orthorhombic NaGaSb4 (F222, no. 22) | DFT-HSE06 | calculated band gap 1.00 eV
MgRhIn2 (Fm-3m) | DFT-r2SCAN | formation energy -0.25 eV/atom
tetragonal Mg2InSbN4 (I-42m, no. 121), temperature: 300 | DFT-r2SCAN | lattice thermal conductivity along c at 300 K by the Boltzmann equation in r2SCAN 46.24 W/(m K)
rhombohedral CdGe6Te7 (R3, no. 146), temperature: 600, carriers: holes, doping: 19 | r2SCAN's bands with HSE06's correction to the gap (with spin-orbit coupling) | calculated band gap with spin-orbit coupling 0.42 eV
rhombohedral AlMoO3 (R3m, no. 160) | r2SCAN+U | bulk modulus 218 GPa
MgGa2GeN4 (Pmn21) | DFT-HSE06 | magnetic moment 0.00 μB/atom
trigonal Rb2BaPb2UO9 (P-3c1, no. 165), temperature: 900, bands: hse06, carriers: electrons, doping: 19 | r2SCAN's bands fitted to HSE06's (with spin-orbit coupling) | band gap of the bands used, in HSE06 with spin-orbit coupling 1.84 eV
Pt2VO6 (I4/m), temperature: 300, grain: 50 | Boltzmann equation in PET-OMat, on a structure that the potential relaxed and DFT didn't | mean lattice thermal conductivity in grains of 50 nm at 300 K by the Boltzmann equation in a learned potential 6.90 W/(m K)
orthorhombic Li2InPO2N2 (Pmn21, no. 31) | r2SCAN, without spin-orbit coupling, over all directions | electron effective mass 0.40 m_e
monoclinic ordered Cs2Te1.5S1.5 (P21, no. 4) | DFT-r2SCAN | electronic permittivity by r2SCAN 5.26
(1 0 7)-oriented tetragonal ZrNb13N surface (P4/mmm, no. 123) | DFT-r2SCAN | surface energy 2.30 J/m2
Sc6CrS8 (I4/mmm) | r2SCAN, from the optical spectrum | plasma energy of the free electrons 4.46 eV